Task: estimate the SevenNet-l3i5 (machine-learned potential) result for GeSiCSn (#160).
Answer: average volume per atom 18.5 A^3/atom

Q: What does DFT-LDA give for LaYO3 (P-3m1)?
A: The average volume per atom is 14.2 A^3/atom.